Computed values

According to GGA-PBEsol, AgAl in P2/m, #10 has a lowest optical phonon at the zone centre (negative if imaginary) of 67.84 cm⁻¹. According to GGA-PBEsol, HfWVC3 in P3m1, #156 has a lowest optical phonon at the zone centre (negative if imaginary) of 101.4 cm⁻¹.